Computed values

| compound | symmetry | case | method | remark | result |
|---|---|---|---|---|---|
| interstitial O near the interface of Al2O3 on cation-terminated In0.5Ga0.5As(001) | - | 0.8 Å into the In0.5Ga0.5As from interface 2, the lower cation-terminated (001) face of In0.5Ga0.5As against Al2O3, bonded to 1 As + 1 In at charge 0, bonded to 1 Ga + 2 In at charge -2 | HSE | one site in one model; one charge is only metastable; this method missed its lab check; includes rebonding | mass-weighted displacement ΔQ between the charge states (0/-2) 21.2 amu^½ Å |
| interstitial O near the interface of amorphous ZrO2 on amorphous Al2O3 | - | 5.3 Å into the amorphous ZrO2 from interface 1, bonded to 3 Zr at charge +2, bonded to 3 Zr at charge -2 | HSE | one site in one model; a metastable level; its depth differs with its charge; this method missed its lab check; includes rebonding | mass-weighted displacement ΔQ between the charge states (0/-1) 17.8 amu^½ Å |
| rutile tin(IV) oxide | P4₂/mnm | Ca replacing Sn, net spin 2 μB at charge 0 and 1 μB at charge -1 | HISS | - | mass-weighted displacement ΔQ between the charge states (0/-1) 3.27 amu^½ Å; largest displacement of an atom between the charge states (0/-1) 0.18 Å |
| molybdenite (moly disulfide) | P6₃/mmc | Ti replacing Mo, net spin 1 μB at charge -1 and 0 μB at charge -2 | DD-r2SCAN | an unsure charge correction | mass-weighted displacement ΔQ between the charge states (-1/-2) 0.41 amu^½ Å; largest displacement of an atom between the charge states (-1/-2) 0.02 Å |
| diamond-cubic germanium | Fd3̄m | complex of a Sn substitutional and a S substitutional, net spin 1 μB at charge +1 and 0 μB at charge 0 | r²SCAN | it has rearranged away from the named sites | mass-weighted displacement ΔQ between the charge states (+1/0) 8.42 amu^½ Å; largest displacement of an atom between the charge states (+1/0) 1.15 Å |
| anatase TiO2 | I41/amd | Al on Ti's site, net spin 2 μB at charge +1 and 1 μB at charge 0 | HISS | the same atoms are lower as another defect | mass-weighted displacement ΔQ between the charge states (+1/0) 2.58 amu^½ Å; largest displacement of an atom between the charge states (+1/0) 0.22 Å |
| O-vacancy defect near the interface of an amorphous HfO₂ film on amorphous In₂O₃ | - | 2.0 Å into the amorphous HfO2 from interface 1, at a site bonded to 3 Hf + 1 In | HSE | one site in one model; one charge is only metastable; a lower state of another sort isn't counted; not converged with the cell's size; a lower structure may be missing; this method missed its lab check; includes rebonding | mass-weighted displacement ΔQ between the charge states (+2/0) 9.6 amu^½ Å |
| CuAu-I ordered GaInAs₂ | - | Sb replacing Ga, net spin 0 μB at charge +2 and 1 μB at charge +1 | DD-r2SCAN | - | mass-weighted displacement ΔQ between the charge states (+2/+1) 2.58 amu^½ Å; largest displacement of an atom between the charge states (+2/+1) 0.13 Å |
| diamond cubic elemental silicon | - | complex of the Si self-interstitial and a Sb substitutional, net spin 0 μB at charge +3 and 1 μB at charge +2, in a metastable form at charge +2 | HSE | the pair isn't bound at some charges | mass-weighted displacement ΔQ between the charge states (+3/+2) 2.66 amu^½ Å; largest displacement of an atom between the charge states (+3/+2) 0.44 Å |
| 4H-carborundum | P6₃mc | complex of Mg replacing Si and B replacing C, on the quasi-cubic site of C and the quasi-cubic site of Si, net spin 1 μB at charge +2 and 2 μB at charge +1 | r²SCAN | it has rearranged away from the named sites; one charge is never the lowest (negative U); the same atoms are lower as another defect | mass-weighted displacement ΔQ between the charge states (+2/+1) 1.32 amu^½ Å; largest displacement of an atom between the charge states (+2/+1) 0.14 Å |
| O interstitial near the SiO₂/4H-SiC(112̄0) interface | - | 0.8 Å into the amorphous SiO2 from interface 1, bonded to 2 Si at charge +1, bonded to 2 Si at charge -2 | HSE | one site in one model; its rebonding leaves an atom further out short of a bond; the defect moves or rebonds away from this site; its depth differs with its charge; this method missed its lab check; includes rebonding | mass-weighted displacement ΔQ between the charge states (0/-1) 12.2 amu^½ Å |
| wurtzite aluminium nitride | P6₃mc | Al self-interstitial, net spin 1 μB at charge 0 and 0 μB at charge -1, in a metastable form at charge -1 | r²SCAN | - | mass-weighted displacement ΔQ between the charge states (0/-1) 1.83 amu^½ Å; largest displacement of an atom between the charge states (0/-1) 0.16 Å |
| m-hafnium(IV) oxide | - | complex of Zr replacing Hf and La replacing Hf, net spin 2 μB at charge +1 and 1 μB at charge 0 | HSE | - | mass-weighted displacement ΔQ between the charge states (+1/0) 2.74 amu^½ Å; largest displacement of an atom between the charge states (+1/0) 0.35 Å |
| hafnium zirconate | Pc | complex of a vacancy on the O sublattice and Ga replacing Hf, on the O site with 2 Hf + 1 Zr neighbours at a mean 2.11 Å, net spin 1 μB at charge 0 and 0 μB at charge -1 | DD-r2SCAN | one charge is never the lowest (negative U) | mass-weighted displacement ΔQ between the charge states (0/-1) 7.16 amu^½ Å; largest displacement of an atom between the charge states (0/-1) 0.81 Å |
| sinoite (disilicon dinitride oxide) | - | O on the N site, net spin 0 μB at charge -1 and 1 μB at charge -2, in a metastable form at charge -1 | DD-r2SCAN | one charge is never the lowest (negative U) | mass-weighted displacement ΔQ between the charge states (-1/-2) 4.83 amu^½ Å; largest displacement of an atom between the charge states (-1/-2) 0.47 Å |
| zinc-blende SiGe | F-43m | P on Ge's site next to a vacancy of Si, an ordered alloy, net spin 1 μB at charge 0 and 2 μB at charge -1 | DD-r2SCAN | the spin is unsure | mass-weighted displacement ΔQ between the charge states (0/-1) 3.64 amu^½ Å; largest displacement of an atom between the charge states (0/-1) 0.23 Å |